{"formula": "a free-standing (100) film of 6 cation layers cut from tetragonal (P42/nmc) HfO2", "case": "indexed on a 3.6 × 3.6 × 5.2 Å cell, bare", "xc": "PBEsol on r2SCAN+rVV10 geometries", "remark": "not checked against measurements", "energy of the crystal that it was cut from relative to the bulk monoclinic (P21/c) phase [meV per cation]": 134.8}
{"formula": "freestanding ZrO2 membrane with (100) faces and 5 cation layers, derived from the antipolar orthorhombic Pbca polymorph", "case": "bare slab, Miller indices for a 10.1 × 5.3 × 5.1 Å cell", "xc": "one-shot HSE06 on r2SCAN+rVV10 orbitals and geometries", "remark": "not checked against measurements", "energy of the crystal that it was cut from relative to the bulk monoclinic (P21/c) phase [meV per cation]": 54.5}